Relaxed structures from a DFT study of an ordered monolayer of the phosphonic acid C18H39O3P (R-PO(OH)2 → RPO3H* + ½ H2, R = octadecyl) on bare Rh(111)

They can include metastable forms, forms that only their symmetry keeps from distorting, and reference structures, such as a clean host or a free molecule. Many lattices were held, and may come from another functional. Learned potentials proposed many of the starting structures, and made any amorphous part.

A slab (18 C, 38 H, 3 O, 1 P and 20 Rh atoms), relaxed in rev-vdW-DF2 with the first 10 atoms held:
80
Lattice="-5.3571 -4.6394 0 4.0178 -2.3197 0 0 0 54" pbc="T T F"
Rh -1.339 -5.413 1
Rh -2.679 -3.093 1
Rh 0 -3.093 1
Rh 2.679 -3.093 1
Rh 1.339 -0.773 1
Rh -4.018 -3.866 3.187
Rh -1.339 -3.866 3.187
Rh 1.339 -3.866 3.187
Rh 0 -1.547 3.187
Rh 2.679 -1.547 3.187
Rh -0.007 -4.639 5.34
Rh -2.686 -4.642 5.357
Rh -1.339 -2.313 5.352
Rh 1.342 -2.314 5.371
Rh -0.004 -0.009 5.389
Rh -1.321 -5.389 7.525
Rh -2.676 -3.087 7.5
Rh -0.012 -3.107 7.503
Rh -4.009 -5.396 7.579
Rh 2.672 -3.111 7.564
O -3.893 -5.385 9.747
O 2.438 -3.15 9.65
H -4.774 -4.176 10.207
O -1.471 -5.777 10.341
P 2.425 -1.787 10.35
H 0.824 -3.839 11.463
H -0.168 -2.491 12.016
C 1.982 -2.109 12.069
C 0.768 -3.041 12.225
H 2.876 -2.586 12.511
H 1.85 -1.146 12.596
H -0.307 -5.453 12.95
C 0.732 -3.681 13.615
H -1.365 -4.245 13.683
C -0.371 -4.726 13.784
H 1.71 -4.168 13.799
H 0.635 -2.9 14.395
H 0.067 -0.316 14.46
C -0.286 -5.467 15.12
H -2.358 -6.096 15.205
H -3.3 -3.607 15.214
C -1.351 -6.55 15.295
H -0.97 -2.11 15.941
H -0.359 -4.739 15.953
C 0.09 -0.348 16.62
H 2.023 -3.241 16.749
H 1.086 -0.829 16.691
C -1 -1.407 16.797
H -1.982 -3.933 17.414
H -1.295 -6.587 17.461
H 0.106 -2.698 18.138
C -0.882 -2.198 18.1
C -1.985 -3.243 18.281
H -2.973 -2.74 18.257
H -2.962 -5.786 18.889
H -0.894 -1.498 18.959
H -0.87 -4.556 19.591
C -1.856 -4.051 19.572
H -3.947 -4.59 19.735
C -2.961 -5.094 19.755
H -1.855 -3.361 20.438
H 1.437 -3.007 20.376
C -2.828 -5.9 21.047
H -1.84 -6.401 21.067
C 1.428 -2.306 21.235
H 0.439 -1.807 21.201
H -2.827 -5.208 21.912
H 0.479 -4.853 21.852
C 1.551 -3.099 22.537
H 2.544 -3.588 22.576
C 0.46 -4.156 22.713
H -0.533 -3.667 22.68
H -4.556 -4.382 23.344
H 1.525 -2.4 23.396
C 0.588 -4.954 24.012
H -2.442 -3.13 24.035
C -0.517 -5.995 24.19
H -1.51 -5.518 24.241
H 0.582 -4.255 24.869
H -4.398 -4.261 25.113

A slab (18 C, 38 H, 3 O, 1 P and 20 Rh atoms), relaxed in rev-vdW-DF2 with the first 10 atoms held:
80
Lattice="-5.3571 -4.6394 0 4.0178 -2.3197 0 0 0 54" pbc="T T F"
Rh -1.339 -5.413 1
Rh -2.679 -3.093 1
Rh 0 -3.093 1
Rh 2.679 -3.093 1
Rh 1.339 -0.773 1
Rh -4.018 -3.866 3.187
Rh -1.339 -3.866 3.187
Rh 1.339 -3.866 3.187
Rh 0 -1.547 3.187
Rh 2.679 -1.547 3.187
Rh 1.336 -2.319 5.342
Rh -0.001 -4.654 5.389
Rh -5.354 -4.637 5.357
Rh -2.675 -4.637 5.37
Rh -1.346 -2.326 5.352
Rh 0.018 -3.074 7.503
Rh 2.681 -3.094 7.497
Rh 1.33 -0.796 7.529
Rh -1.333 -5.423 7.558
Rh -2.664 -3.063 7.58
O -1.496 -5.513 9.7
O -2.436 -3.088 9.7
H -4.646 -4.395 10.09
O -3.933 -5.127 10.19
P -2.468 -4.486 10.313
H -1.102 -3.731 12.043
C -2.03 -4.332 12.058
H -1.147 -6.313 12.215
H 1.689 -2.032 12.321
H -2.802 -3.715 12.55
C -1.803 -5.652 12.809
C 2.295 -1.784 13.212
H -0.825 -1.43 13.286
H -1.239 -5.414 13.729
H 0.749 -4.065 13.816
H 1.665 -1.138 13.854
C 2.661 -3.061 13.971
C 1.476 -3.787 14.605
H -1.581 -3.404 14.703
H 3.387 -2.811 14.77
H -4.033 -3.717 15.284
H 0.939 -3.095 15.282
C -2.119 -2.716 15.382
H -2.358 -5.42 16.041
C -3.275 -3.459 16.047
H -1.38 -2.426 16.156
H 0.572 -1.056 16.689
H 0.233 -5.105 16.762
C -2.847 -4.739 16.765
H 2.237 -2.804 17.404
C 1.352 -0.829 17.443
H -2.074 -4.498 17.521
H -0.178 -3.063 18.085
C 1.769 -2.123 18.14
H -4.485 -4.792 18.177
C 0.61 -2.839 18.831
H -2.536 -2.503 18.806
H 2.557 -1.899 18.886
H -0.93 -5.064 19.489
C 1.02 -4.131 19.537
H 0.141 -2.154 19.564
C -0.145 -4.83 20.236
H -3.31 -4.502 20.258
H 1.811 -3.906 20.278
H 3.633 -2.356 20.913
H -0.616 -4.127 20.95
C -3.772 -3.793 20.971
C -4.957 -4.464 21.665
H -2.987 -3.566 21.72
H 1.219 -1.831 21.69
H -1.224 -1.976 22.279
H -1.394 -6.07 22.379
C 0.753 -1.119 22.399
H 0.32 -3.817 23.11
C -0.461 -1.778 23.056
H 1.522 -0.91 23.168
C -0.133 -3.077 23.791
H -0.927 -1.062 23.757
H -1.036 -3.532 24.229
H 0.584 -2.9 24.61

A slab (18 C, 38 H, 3 O, 1 P and 20 Rh atoms), relaxed in rev-vdW-DF2 with the first 10 atoms held:
80
Lattice="-5.3571 -4.6394 0 4.0178 -2.3197 0 0 0 54" pbc="T T F"
Rh -1.339 -5.413 1
Rh -2.679 -3.093 1
Rh 0 -3.093 1
Rh 2.679 -3.093 1
Rh 1.339 -0.773 1
Rh -4.018 -3.866 3.187
Rh -1.339 -3.866 3.187
Rh 1.339 -3.866 3.187
Rh 0 -1.547 3.187
Rh 2.679 -1.547 3.187
Rh 1.335 -2.315 5.341
Rh -1.34 -6.954 5.357
Rh -2.672 -4.634 5.389
Rh -0.003 -4.646 5.371
Rh -1.345 -2.326 5.352
Rh 0.007 -3.074 7.501
Rh 2.676 -3.098 7.5
Rh 1.329 -0.802 7.527
Rh -1.35 -5.43 7.578
Rh -2.667 -3.077 7.564
O -1.305 -5.546 9.743
O -2.752 -2.87 9.651
H -2.796 -5.388 10.208
O -3.775 -5.127 10.344
P -3.941 -3.536 10.349
H 1.052 -3.441 11.464
H -0.621 -3.252 11.987
C 0.123 -5.305 12.066
C 0.32 -3.786 12.215
H -3.038 -3.517 12.518
H -0.781 -5.67 12.587
H 1.855 -1.645 12.951
C 0.832 -3.427 13.612
H 0.273 -1.328 13.667
H 1.739 -4.03 13.815
C 1.185 -1.949 13.779
H 0.094 -3.728 14.382
H -2.423 -4.534 14.46
C 1.858 -1.65 15.12
H -3.987 -4.179 15.203
H 2.757 -2.291 15.223
C -3.091 -4.826 15.294
H -1.39 -2.736 15.938
H 1.185 -1.946 15.948
C -2.385 -4.535 16.619
H -1.471 -5.158 16.689
H 1.087 -4.764 16.749
C -2.012 -3.062 16.795
H -0.314 -0.949 17.409
H -3.03 -4.856 17.46
H -0.339 -3.375 18.133
C -1.266 -2.769 18.097
H 2.177 -3.007 18.254
C -0.913 -1.291 18.276
H -0.534 -6.135 18.881
H -1.878 -3.108 18.957
H 0.782 -1.602 19.587
C -0.147 -0.998 19.567
C -1.133 -6.48 19.748
H -2.062 -5.876 19.727
H 0.602 -4.375 20.369
H -0.745 -1.342 20.434
C -4.387 -3.872 21.04
H -3.46 -4.478 21.061
C -0.012 -4.716 21.226
H -0.937 -4.107 21.19
H -0.969 -6.537 21.904
H 1.727 -2.623 21.851
C 0.733 -4.426 22.53
H -2.365 -2.725 22.572
C 1.106 -2.954 22.708
H 0.188 -2.336 22.667
H -2.534 -5.465 23.355
H 0.112 -4.752 23.388
H 2.773 -3.28 24.043
C 1.852 -2.668 24.012
C -3.151 -5.831 24.192
H -4.058 -5.206 24.226
H 1.234 -3.009 24.865
H -2.59 -5.658 25.124
